Relaxed structures from a DFT study of the etch step (*Ge)2(*SiH)Ge• + ClF3(g) → (*Ge)2(*SiH)GeF + ClF2(g) (the dangling bond taking F from ClF3) on Si0.5Ge0.5(100)-(2×1), with one H on each dimer atom

They can include metastable forms, forms that only their symmetry keeps from distorting, and reference structures, such as a clean host or a free molecule. Many lattices were held, and may come from another functional. Learned potentials proposed many of the starting structures, and made any amorphous part.

A slab (1 Cl, 3 F, 28 Ge, 23 H and 28 Si atoms, net moment 1 μB), relaxed in r2SCAN+rVV10 with the first 32 atoms held:
83
Lattice="11.0667 0 0 0 11.0667 0 0 0 27.5" pbc="T T F"
H 3.598 0.842 6.015
H 9.121 0.841 6.005
H 4.704 1.916 6.021
H 10.257 1.954 6.036
H 0.807 3.582 6.037
H 6.372 3.599 6.017
H 1.93 4.685 6.029
H 7.483 4.721 6.046
H 9.133 6.326 6.044
H 3.584 6.371 6
H 4.724 7.489 6.036
H 10.237 7.505 6.044
H 0.831 9.102 6.049
H 6.342 9.119 6.042
H 1.928 10.234 6.017
H 7.467 10.225 6.018
Ge 2.767 0 6.959
Ge 8.3 0 6.959
Si 0 2.767 6.959
Ge 5.533 2.767 6.959
Ge 2.767 5.533 6.959
Si 8.3 5.533 6.959
Si 0 8.3 6.959
Si 5.533 8.3 6.959
Si 1.383 1.383 8.343
Ge 6.917 1.383 8.343
Si 4.15 4.15 8.343
Ge 9.683 4.15 8.343
Si 1.383 6.917 8.343
Si 6.917 6.917 8.343
Ge 4.15 9.683 8.343
Ge 9.683 9.683 8.343
Si 2.728 2.808 9.68
Si 0.062 5.508 9.71
Ge 5.53 5.533 9.726
Ge 2.749 8.279 9.744
Si 8.253 8.299 9.686
Si 5.539 11.065 9.719
Ge 11.06 0.047 9.764
Ge 8.33 2.74 9.792
Ge 4.119 1.402 11.018
Ge 9.666 6.899 10.987
Si 1.382 4.125 11.15
Si 6.922 4.154 11.067
Si 1.392 9.701 11.059
Si 9.711 1.399 11.238
Ge 4.157 6.92 11.227
Ge 6.905 9.678 11.153
Ge 5.547 2.788 12.425
Si 8.262 5.53 12.355
Ge 11.045 8.325 12.373
Si 2.753 11.056 12.36
Si 0.04 2.758 12.584
Si 5.522 8.331 12.626
Ge 8.341 11.042 12.64
Ge 2.74 5.497 12.654
Si 1.441 1.271 13.828
Ge 9.644 4.252 13.849
Si 7.02 6.907 13.76
Si 4.062 9.776 13.835
Ge 1.274 6.986 13.945
Si 9.778 9.602 13.932
Ge 6.822 1.379 13.966
Ge 4.232 4.083 14.025
Si 4.971 0.422 15.143
Ge 8.777 7.776 15.142
Ge 2.255 8.876 15.142
Si 0.497 10.591 15.097
Ge 3.231 2.143 15.17
Ge 7.831 3.262 15.154
Si 10.511 6.054 15.164
Si 5.876 4.633 15.709
H 6.028 5.998 16.273
H 0.155 11.011 16.485
H 5.323 11.021 16.51
H 2.778 2.472 16.606
H 10.854 5.634 16.551
H 8.324 8.153 16.567
H 2.678 8.518 16.583
F 8.503 2.759 16.709
F 5.319 3.797 17.002
Cl 5.799 1.959 18.733
F 6.062 0.693 19.747

A slab (1 Cl, 3 F, 28 Ge, 23 H and 28 Si atoms, net moment 1 μB), relaxed in r2SCAN+rVV10 with the first 32 atoms held:
83
Lattice="11.0667 0 0 0 11.0667 0 0 0 27.5" pbc="T T F"
H 3.598 0.842 6.015
H 9.121 0.841 6.005
H 4.704 1.916 6.021
H 10.257 1.954 6.036
H 0.807 3.582 6.037
H 6.372 3.599 6.017
H 1.93 4.685 6.029
H 7.483 4.721 6.046
H 9.133 6.326 6.044
H 3.584 6.371 6
H 4.724 7.489 6.036
H 10.237 7.505 6.044
H 0.831 9.102 6.049
H 6.342 9.119 6.042
H 1.928 10.234 6.017
H 7.467 10.225 6.018
Ge 2.767 0 6.959
Ge 8.3 0 6.959
Si 0 2.767 6.959
Ge 5.533 2.767 6.959
Ge 2.767 5.533 6.959
Si 8.3 5.533 6.959
Si 0 8.3 6.959
Si 5.533 8.3 6.959
Si 1.383 1.383 8.343
Ge 6.917 1.383 8.343
Si 4.15 4.15 8.343
Ge 9.683 4.15 8.343
Si 1.383 6.917 8.343
Si 6.917 6.917 8.343
Ge 4.15 9.683 8.343
Ge 9.683 9.683 8.343
Si 2.723 2.804 9.669
Si 0.056 5.507 9.706
Ge 5.549 5.525 9.728
Ge 2.751 8.279 9.747
Si 8.253 8.296 9.683
Si 5.55 11.045 9.719
Ge 11.059 0.057 9.771
Ge 8.332 2.748 9.798
Ge 4.109 1.38 10.987
Ge 9.65 6.885 10.982
Si 1.377 4.122 11.134
Si 6.948 4.166 11.099
Si 1.387 9.701 11.062
Ge 4.17 6.918 11.215
Ge 6.905 9.657 11.168
Si 9.719 1.426 11.254
Ge 5.524 2.77 12.378
Si 8.29 5.555 12.414
Ge 11.019 8.312 12.358
Si 2.751 11.053 12.363
Si 0.06 2.786 12.616
Ge 2.744 5.476 12.61
Si 5.522 8.306 12.647
Ge 8.344 11.054 12.625
Si 1.464 1.285 13.845
Si 4.057 9.765 13.832
Ge 6.796 1.376 13.925
Ge 9.709 4.305 13.934
Si 6.968 6.859 13.871
Ge 1.281 6.975 13.873
Si 9.783 9.621 13.909
Ge 4.22 4.067 13.978
Si 4.97 0.417 15.143
Ge 7.741 3.314 15.058
Si 6.042 5.098 15.147
Ge 2.235 8.853 15.129
Si 0.502 10.591 15.085
Ge 3.259 2.164 15.189
Ge 8.707 7.909 15.17
Si 10.041 5.952 15.701
H 0.275 6.079 16.404
H 8.148 8.432 16.513
H 0.138 10.993 16.473
H 5.33 11.007 16.504
H 2.818 2.511 16.624
H 5.734 5.475 16.553
H 2.653 8.513 16.576
F 8.167 2.759 16.717
F 9.064 5.356 16.856
Cl 6.194 2.439 17.931
F 4.751 2.181 18.715
